pristine InP (110) facet, C atom (in C2H5; bonded to 2 H and C, and to In of the surface) of the adsorbed product of the step ZnEt2 → ZnEt* + Et*, coverage 0.68 per nm² by r2SCAN ΔSCF on r2SCAN+rVV10 geometries (remark: its lab check passed, but had no case like this; the product may have lower forms) -> E<sub>B</sub>(C 1s) (adsorbate-free surface E<sub>vac</sub> = 0, calibrated to one experimental line) 288.10 eV
clean (0001) surface of β-Si<sub>3</sub>N<sub>4</sub>, C atom (in C4F5; bonded to 2 F and 2 C) of reacted octafluorocyclobutane (split into C4F5 (on N and Si) and 3 × F (on Si)), coverage 0.67 per nm² by r2SCAN ΔSCF on r2SCAN+rVV10 geometries (remark: its lab check passed, but had no case like this; the surface is metastable, as it has a lower form; other products may be lower; less sure, as electrons probably drifted into a level that the hole pulls down) -> E<sub>B</sub>(C 1s) (adsorbate-free surface E<sub>vac</sub> = 0, calibrated to one experimental line) 295.31 eV